Simulation summary

HfTi2Pd4Sb4 (Ama2)
functional: PET-OMat-S (machine-learned potential)
formation energy: -0.59 eV per atom

Nb2BiS6 (C2/m)
functional: OFR2
remark: doubtful: it includes the strain energy of another functional's geometry
formation energy: -0.76 eV per atom

Sb2TeO6 (Ccce)
functional: DFT (LDA)
remark: doubtful: it includes the strain energy of another functional's geometry
formation energy: -1.30 eV per atom

Sr3Sc2O6 (I4/mmm)
functional: DFT-r2SCAN
formation energy: -3.40 eV per atom

Mn4C2PSe (P-6m2)
functional: DFT-PBEsol
formation energy: -0.18 eV per atom

Hf2Co6C (Fm-3m)
functional: DFT (LDA)
remark: doubtful: it includes the strain energy of another functional's geometry
formation energy: -0.47 eV per atom

Ti2InN (R-3m)
functional: DFT-HSE06
formation energy: -1.12 eV per atom

C10H12P2O8S2 (P-1)
functional: HSE06+D3(BJ)
formation energy: -0.31 eV per atom

Ti8Fe6IrPt (I4/mmm)
functional: OFR2
remark: doubtful: it includes the strain energy of another functional's geometry
formation energy: -0.51 eV per atom

BaAgAuSiTe3Se (P1)
functional: DFT-PBEsol
formation energy: -0.55 eV per atom

H2TeAsF5 (P2_1)
functional: rev-vdW-DF2
remark: doubtful: the cells may differ in a second way, such as a distortion that only some of them made, so their differences needn't come from the stated change
formation energy: -1.44 eV per atom

Mg2Hg2ZnTe5 (I-4m2)
functional: DFT-r2SCAN
formation energy: -0.59 eV per atom

GePbC (I4_1md)
functional: PET-MAD-S 1.6 (machine-learned potential)
formation energy: 0.94 eV per atom

Hf3In5 (Pmmm)
functional: SCAN
remark: doubtful: it includes the strain energy of another functional's geometry
formation energy: -0.27 eV per atom

MgY2HfO6 (R-3)
functional: DFT (LDA)
remark: doubtful: it includes the strain energy of another functional's geometry
formation energy: -3.66 eV per atom

CdLi2SiTe4 (I-42m)
functional: DFT-r2SCAN
formation energy: -0.63 eV per atom